We ran DFT (LDA) on CuZr3Te6 in P31m (compare: mixture) and found that its calculated band gap in LDA is 0.00 eV. When Li8AlN in P3m1 (compare: mixture) is calculated with DFT (LDA), the calculated band gap in LDA is 0.00 eV. We ran DFT (LDA) on NbBe2B2 in I4/mmm (compare: mixture) and found that its calculated band gap in LDA is 0.00 eV. When LiAlS4 in P21/c (compare: mixture) is calculated with DFT (LDA), the calculated band gap in LDA is 1.26 eV.